Simulation summary

## AuIrS2 (R-3m)
optB88-vdW results
V/N: 19.7 Å^3/atom

## BaCuIn (P-6m2)
hybrid DFT (HSE06) results
remark: without LO-TO splitting
highest phonon wavenumber at q = 0 (without LO–TO splitting): 124 1/cm